HSE06-D3(BJ)//r²SCAN+rVV10 run on AlN(10-10) surface passivated with one fluorine atom on every top-layer aluminum and one hydrogen atom on every top-layer nitrogen, etch step *NH + HBr(g) → Br (on 1 Al) + *NH-H (HBr splitting its H-Br bond), 0.93 nm² cell finished: calculated energy gap Eg of the thin slab with its surface states prior to the reaction = 6.05 eV, HOMO level of the slab before the etch step (E_vac = 0) = -9.18 eV, lowest unoccupied level of the slab relative to the vacuum level before reaction = -3.14 eV, calculated band gap of the thin slab at the transition state, including surface states = 5.38 eV, calculated energy gap Eg of the thin slab with its surface states after reaction, before product desorption = 5.48 eV
r²SCAN+rVV10 run on α-As2Te3 (#12), hafnium dopant on an arsenic site (Hf(As)), on the 4i site with 6 Te neighbours at a mean 2.87 Å finished: hafnium Bader net charge at a total defect charge of +1 = 1.80 e
GGA-PBEsol run on wurtzite-structure GaN containing 4.17 at.% zinc and 2.08 at.% tantalum relative to total cations, stress-free, one quasi-random Ga45Zn2TaN48 cell, single domain (remark: not checked against measurements) finished: piezoelectric constant e33 = 0.78 C/m2, piezoelectric constant e31 = -0.42 C/m2, piezoelectric constant e15 = -0.28 C/m2, e31,eff of a substrate-clamped thin film = -0.63 C/m2
optB88-vdW//rev-vdW-DF2 run on the reaction Ni(iPr-amd)2* → Ni(CH3CH(CH3)NC(CH3)NC(CH3)CH3)(iPr-amd)* + H* on Al/Ni-terminated NiAl(110) precovered with 2.4 CH3 per nm², 1.64 nm² cell, iPr-amd: N,N'-diisopropylacetamidinate (remark: the same calculation in rev-vdW-DF2 missed its lab check on clean surfaces' barriers; the surface itself rearranges; the clean surface was searched harder than the layer) finished: transition-state energy relative to that on the clean surface, both referenced to the gas phase = -0.30 eV
r²SCAN+rVV10 run on a-Al2O3 (F coverage: 7.2 nm⁻²), (dimethylamino)trimethylsilane adsorbed, 1.11 nm² cell (remark: not checked against measurements; one patch of a glass that a learned potential made; the slab has a lower form) finished: molecular adsorption energy (negative if bound) = -1.91 eV
ωB97X-D3(BJ) run on gaseous i-C3F7, name: heptafluoroisopropyl radical finished: shortest C–F bond distance = 1.319 angstrom, r_max(C–F) = 1.346 angstrom, d(C–C) = 1.509 angstrom
GGA-PBEsol run on wurtzite GaN with Y on 16.7% of the cation sites, (0001) film at +1% biaxial strain, one quasi-random Ga40Y8N48 cell, lowest unconstrained path found for polarization reversal in 48 formula units (remark: not checked against measurements) finished: polarization reversal barrier = 81.7 meV per formula unit
ωB97M-V without VV10//ωB97X-D3(BJ) run on gaseous FeF3, name: iron trifluoride (remark: not checked against measurements) finished: mean electronic polarisability at zero frequency = 4.31 Å³
ωB97M-V//ωB97X-D3(BJ) run on gaseous Rh(CO)(NO), name: carbonyl(nitrosyl)rhodium (remark: spin-contaminated) finished: contribution of nitrogen 2p atomic orbitals to the molecular orbital holding the excess electron in the relaxed anion = 36 %, contribution of rhodium 4d atomic orbitals to the molecular orbital holding the excess electron in the relaxed anion = 32 %, contribution of oxygen 2p atomic orbitals to the molecular orbital holding the excess electron in the relaxed anion = 19 %, contribution of carbon 2p atomic orbitals to the molecular orbital holding the excess electron in the relaxed anion = 8 %, excess-electron orbital weight outside the occupied free-atom shells (relaxed anion) = 5 %, root-mean-square radius of the excess electron's orbital at the optimized anion geometry = 1.9 angstrom
r²SCAN ΔSCF on r²SCAN+rVV10 geometries run on Si3N4(0001) (β phase, NH2: 6.0 nm⁻², NH: 6.0 nm⁻²), surface N atom (bonded to 2 H and Si, and to Hf of the adsorbate; donating an H bond to N; 0.1 Å above the adsorbate-free surface's top heavy atom; one of 3 alike) beside the adsorbed product of the step Hf-N-H* + BCl3 → Hf-N-BCl2* + HCl (earlier: HfCl4 binds at N-H and loses Cl as HCl, then NH3 replaces the grafted group's Cl with NH2, releasing HCl (three times)), coverage 0.67 per nm² (remark: its lab check passed, but had no case like this; the product may have lower forms) finished: N 1s core-level binding energy (CLBE, from the surface's pre-adsorption vacuum level, aligned to one measured peak) = 402.25 eV, N 1s CLS relative to the substrate component = 1.83 eV, initial-state contribution to the N 1s core-level shift relative to the substrate peak = 1.12 eV, final-state (screening) contribution to the N 1s binding energy shift from the substrate line = 0.71 eV
r²SCAN+rVV10 run on short-circuited SrRuO3/BaTiO3/SrRuO3 (001) capacitor with a tetragonal P4mm film and SrO-terminated electrodes, 21 cation planes thick, ending in TiO2, cubic perovskite SrRuO3 strained to fit the film, abrupt single-domain model, at the interface that the polarization points away from (remark: not checked against measurements) finished: area-normalised count of contacts from film titanium to electrode oxygen = 6.4 per nm², shortest Ti(film)–O(electrode) distance = 1.99 angstrom, average Ti(film)–O(electrode) contact distance = 1.99 angstrom, area-normalised count of contacts from film oxygen to electrode strontium = 25.4 per nm², shortest O(film)–Sr(electrode) distance = 2.69 angstrom, average O(film)–Sr(electrode) contact distance = 2.69 angstrom
harmonic transition-state theory on optB88-vdW//rev-vdW-DF2 run on reaction Cu(dmap)2* → Cu(dmap)* + dmap* on Al-terminated θ-CuAl2(001) precovered with 5.5 CH3 per nm², 1.83 nm² cell, dmap: 1-dimethylamino-2-propoxide (remark: the same calculation in rev-vdW-DF2 missed its lab check on clean surfaces' barriers; the surface itself rearranges; the layer rearranges into a higher form than its reference, and a lower one may exist; may be too fast, as any rise to the separated fragments isn't counted) finished: log10 of the rate constant of the forward reaction in s⁻¹ at 200 °C = 10.7, log10 of the rate constant of the forward reaction in s⁻¹ at 300 °C = 11.0, log10 of the rate constant of the forward reaction in s⁻¹ at 400 °C = 11.2, log10 of the reactive uptake coefficient at 300 °C, excluding site blocking by the layer = 0.0